calcium hydroxide/tin disulfide heterobilayer by r²SCAN+rVV10 with HSE06 band edges (remark: this method failed a lab check: barrier for holes) => hole barrier from the lower sheet into the upper -1.21 eV